At the HSE level, Ag2PdLa in R3m shows a D(E) averaged from about 0.2 eV below to about 0.2 eV above E_F of 0.397 states/eV per atom and a mean Fermi speed of 6.405 10⁵ m/s.
According to HSEsol, Ti2CN in Pnnm has an atomic volume of 9.5 Å³/atom.
At the r²SCAN level, YScAl2N4 in C2/m (-1.2% biaxial strain in the (010) plane) shows a static relative permittivity of 32.8.
According to r²SCAN+D3(BJ), GaBr2Cl in P1 (remark: without LO-TO splitting) has an ω_max(Γ) of 281 1/cm.